{"formula": "YMoN3", "sg": "P21/m, #11", "case": "(010) facet, slab thickness = 7.3 Å", "xc": "HISS", "electron affinity [eV]": 2.42}
{"formula": "GaBAl3N5", "sg": "Cm, #8", "xc": "MS-B86bl", "mean electron effective mass [electron masses]": 0.38}